According to MEAM (force field), CrFeNi2 (space group P4mm) has a softest optical mode frequency at q = 0 (negative if unstable) of 122.1 cm^-1.
At the DFT-PBE level, α-NaOH (space group Cmcm) (-4.5% uniaxial strain along [010], other dimensions held) shows a softest optical mode frequency at q = 0 (negative if unstable) of -320.2 cm^-1.
At the DFT-PBE level, VNiSi (space group F-43m) shows a softest optical mode frequency at q = 0 (negative if unstable) of 268.9 cm^-1.
At the SevenNet-l3i5 (machine-learned potential) level, Cu2CdZnO4 (space group P4/mmm) shows a softest optical mode frequency at q = 0 (negative if unstable) of 94.96 cm^-1.
According to PET-OMAD-S (machine-learned potential), epsilon-titanium hydride (space group I4/mmm) (-1.6% biaxial strain parallel to (001)) has a softest optical mode frequency at q = 0 (negative if unstable) of 1177 cm^-1.
According to DFT-PBEsol, ZrMoN2 (space group R-3m) has a softest optical mode frequency at q = 0 (negative if unstable) of 126.7 cm^-1.
According to MACE-MPA-0+D3(BJ) (machine-learned potential), Ge3Si3N8 (space group R3) has a softest optical mode frequency at q = 0 (negative if unstable) of 167.7 cm^-1.
According to PET-MAD-S 1.6 (machine-learned potential), Li2CuAs (space group Fm-3m) has a softest optical mode frequency at q = 0 (negative if unstable) of -56.08 cm^-1.